When the BeTe(001)/Cu interface is calculated with r²SCAN with HSE06 band edges (remark: this method failed a lab check: a barrier's change between two contacts on one III–V crystal; this method failed a lab check: a barrier's change between two nitrides or other such compounds on Si or Ge), the Φ_Bn is 1.77 eV and the Φ_Bp is 0.64 eV.